{"compound": "monoclinic CaTi2F10 (calcium titanium fluoride)", "space_group": "C2", "system": "(100) surface plane, 2 F termination above CaTi2F6, from the bulk band edges", "method": "r2SCAN", "electron affinity χ [eV]": 5.51}
{"compound": "triclinic Tb2CuGe4O12 (010)", "space_group": "P-1", "system": "O termination above Ge, O and O, from the bulk band edges", "method": "HSE06", "remark": "4f levels left out", "electron affinity χ [eV]": 4.39}
{"compound": "orthorhombic ordered Cd0.5Zn0.5O (110)", "space_group": "Pna21", "system": "Cd termination above O, from the bulk band edges", "method": "HSE06", "electron affinity χ [eV]": 4.97}
{"compound": "monoclinic Cu2ZnSiSe2S2 (110)", "space_group": "C2", "system": "a half layer of Se termination above Zn, from the bulk band edges", "method": "HSE06", "electron affinity χ [eV]": 3.74}